Calculated properties

clean TiN(100) surface, MoOCl4 adsorbed, in-plane cell area 1.16 nm² by r2SCAN+rVV10 (remark: the adsorbed molecule has a nearly broken bond) -> minimum O(molecule)–Ti(surface) distance 1.75 Å, minimum Cl(molecule)–Ti(surface) distance 2.41 Å, minimum Mo(molecule)–N(surface) distance 2.20 Å, percentage elongation of the most stretched Mo-O bond of the adsorbate 22 %, Bader net charge of the adsorbate -1.71 e